Simulation summary

Calculations on Li2CuSb (Fm-3m) with PET-MAD-S 1.6 (machine-learned potential) yield a formation energy per atom of -0.29 eV/atom. Calculations on MnPtGe (P4_2/mmc) with revTPSS (remark: doubtful: it includes the strain energy of another functional's geometry) yield a formation energy per atom of -0.20 eV/atom. With DFT-PBE, we obtain for NiAuSn8 (C222) (remark: doubtful: it includes the strain energy of another functional's geometry) a formation energy per atom of -0.07 eV/atom. With DFT (LDA), we obtain for TiV2 (Fd-3m) a formation energy per atom of 0.09 eV/atom. With DFT-PBE, we obtain for Ga6Se7 (P2_1/m) (remark: doubtful: it includes the strain energy of another functional's geometry) a formation energy per atom of -0.43 eV/atom. With DFT-r2SCAN, we obtain for AsSbSTe2 (Pm) (remark: doubtful: it includes the strain energy of another functional's geometry) a formation energy per atom of -0.04 eV/atom. Calculations on In2GaAlN4 (P3m1) (P3m1 order with 20% unlike pairs) with DFT (LDA) (remark: doubtful: it includes the strain energy of another functional's geometry) yield a formation energy per atom of -0.79 eV/atom. Calculations on tin dioxide (SnO2) (C2/c) with rev-vdW-DF2 yield a formation energy per atom of -1.55 eV/atom. Experiment gives SnO2 (rutile, P42/mnm) a formation enthalpy of -138.8 kcal/mol.